IrBa4O6 in #167, Rb substituting for Ba (8-fold site), 1-in-16 replacement by DFT-r2SCAN -> a-axis length 10.27 angstrom, unit-cell parameter c 12.65 angstrom, mean distance between the dopant and its 8 nearest neighbours 2.918 angstrom, atomic volume change ΔΩ/Ω0 0.715 %